Simulation summary

am-InGaZnO4, Zn atom (bonded to 4 O at 1.90 to 2.08 Å), sample 7, generated by quenching, no defect introduced by r²SCAN (remark: such values missed their lab check; a learned potential made the glass) → ⁶⁷Zn quadrupole coupling constant (C_Q) 17.3 MHz, asymmetry ηQ of the quadrupole coupling tensor 0.62
alpha-quartz silica in P3221, no. 154, B_Si-As_Si complex, charge +1, spin 1/2, about C1 symmetry, nucleus: Si with 4 O at 1.59 to 1.70 Å, 1.7 Å from the atom with the most spin by PBEsol on HSE06 geometries (remark: HSE06, which gave the structure, may spread the hole too far) → net spin within the atom's Voronoi cell -0.003 electrons